## ScLuY₂O₆ (P-6m2, No. 187), N incorporated on the O sublattice (N_{O}) (next to 3 Lu), 1 out of 18
r2SCAN results
calculated widest DOS gap near the Fermi level EF: 1.919 eV
calculated HOMO-LUMO gap: 1.410 eV

## CoRuMg₂Sb₂ (C2/c, No. 15), Al incorporated on the Co sublattice (Al_{Co}), 1 out of 4
r2SCAN results
spin polarization near the Fermi level: 2.12 %

## beta-silver cadmium iodide (I-42m, No. 121)
r2SCAN+SOC results
remark: doubtful: it includes the strain energy of another functional's geometry
heat of formation: -0.6 eV atom⁻¹

## KBS2 (R-3c), Rb substituting for K, 1 in 6
PET-OMAD-S (machine-learned potential) results
energy of substitution: 0.0 eV

## PtS (P42/m), Ca substituting for Pt (site 1 of 3), 1 in 16
r2SCAN results
lattice constant a: 6.496 angstrom
lattice constant c: 6.643 angstrom
average of the 4 shortest interatomic distances from the doping site: 2.632 angstrom
volumetric strain based on volume per atom: 1.706 %

## Al₅W (P6₃22, No. 182), As incorporated on the Al sublattice (As_{Al}) (site 2 of 3), 1 out of 40
r2SCAN results
electronic DOS in a window of about ±0.4 eV centered on the Fermi energy: 0.215 states/eV per atom

## BaZnBiSb (I4/mmm), (100) surface, 4.5 Å film
HISS results
CBM depth below vacuum: 3.8 eV

## AlGeO3 (P-31m), (10-10) surface, 8.4 Å film
r2SCAN results
CBM depth below vacuum: 3.2 eV

## ZnPVO₅ (C2/c, No. 15)
PBEsol results
electronic DOS in a window of about ±0.4 eV centered on the Fermi energy: 0.275 states/eV per atom
spin polarization near the Fermi level: 99.98 %
largest local spin magnetic moment μ_spin: 1.557 Bohr magnetons

## Hf₄MgN₅ (I4/m, No. 87)
r2SCAN+D3(BJ)-ATM results
remark: doubtful: it includes the strain energy of another functional's geometry
heat of formation: -1.9 eV atom⁻¹

## AlMo₅Nb₆ (Immm, No. 71), (001) face, film thickness 20.3 Å
optPBE-vdW results
remark: doubtful: it includes the strain energy of another functional's geometry
γ_surf: 2.7 J/m²

## CaSb₂F₁₂ (C2, No. 5), 2D sheet, 1L
r2SCAN+D4 results
hole effective mass (harmonic mean over directions): 5.596 m_0

## PdPt₄Ti₅ (P4/mmm, No. 123)
r2SCAN+SOC results
electronic DOS in a window of about ±0.4 eV centered on the Fermi energy: 1.000 states/eV per atom

## Ta4W3 (I4/mmm), neutral W vacancy (next to 4 Ta and 4 W), 35-atom cell
r2SCAN+SOC results
electronic DOS in a window of about ±0.4 eV centered on the Fermi energy: 0.892 states/eV per atom

## Sc₃C (R-3m, No. 166), neutral C-site vacancy (V_{C}), supercell of 36 atoms
r2SCAN results
electronic DOS in a window of about ±0.4 eV centered on the Fermi energy: 1.158 states/eV per atom

## CaIn2Bi (P4/mmm), neutral Ca vacancy, 32-atom cell, from the pure elements
r2SCAN+SOC results
remark: doubtful: it includes the strain energy of another functional's geometry
formation energy E_f: 2.0 eV

## RhFeBaP₂ (I-4m2, No. 119), (100) face, film thickness 3.8 Å
PBEsol results
γ_surf: 1.4 J/m²

## V11Fe (C2/m), neutral V vacancy (site 4 of 5), 24-atom cell
optB88-vdW results
electronic DOS in a window of about ±0.4 eV centered on the Fermi energy: 1.402 states/eV per atom

## La2Pd3AuP4 (P-4m2)
HISS results
electronic DOS in a window of about ±0.4 eV centered on the Fermi energy: 0.242 states/eV per atom

## WZr₂Si₂ (P4/mbm, No. 127), (100) face, film thickness 10.0 Å
r2SCAN results
γ_surf: 2.7 J/m²

## Ta5W4 (I4/mmm)
PET-OMAD-S (machine-learned potential) results
elastic stiffness constant C44: 67.80 GPa
Voigt-Reuss-Hill Poisson ratio ν_VRH: 0.358
polycrystalline longitudinal sound velocity: 4.147 km/s
S-wave velocity of the polycrystalline material: 1.949 km/s
Debye temperature from elastic constants: 255.4 K

## SnGeSSe (P2₁/m, No. 11), 2D sheet, 1L
LDA results
E_vac − E_VBM: 5.0 eV

## Ti2VC (P63/mmc), (11-20) surface, 4.4 Å film
r2SCAN results
electronic DOS in a window of about ±0.2 eV centered on the Fermi energy: 0.742 states/eV per atom

## Sr₂SnO₄ (strontium orthostannate) (Cmce, No. 64), Te incorporated on the Sn sublattice (Te_{Sn}), 1 out of 4
r2SCAN results
remark: doubtful
energy of substitution: 3.6 eV